Computed values

Task: estimate the ωB97X-D3(BJ) result for gaseous WCl5(NiPr2)⁻ (doublet, anion of: pentachloro(diisopropylamido)tungsten).
Answer: smallest tungsten–chlorine internuclear separation (central atom to ligand) 2.354 Å, maximum W–Cl distance (central atom to ligand) 2.412 Å, r(W-N) 1.945 Å, smallest ∠(Cl–W–Cl) 87 deg, widest Cl–W–Cl angle 177 deg and smallest chlorine–tungsten–nitrogen angle 91 deg